Calculated properties

r2SCAN-D4/SMD//B3LYP-D4 with 12 explicit outer waters predicts that the displacement of 2 H2O from aqueous [Ru(C3H2O4)(H2O)4] by C3H2O4²⁻ to form [Ru(C3H2O4)2(H2O)2]²⁻ (ligand, in any protonation state: malonate) (remark: the same calculation in ωB97M-V/SMD missed its lab check; the method's mean absolute error on like measurements is 2.9 log units) has a log10 of the complex formation constant at 25 °C of 4.6.